Computed values

* InGa5P4As2 (Cm), Cd substituting for Ga (site 4 of 5), 1 in 15: HSE06 calculated max. energy gap near EF 1.520 eV, calculated energy gap between occupied and unoccupied states 0.000 eV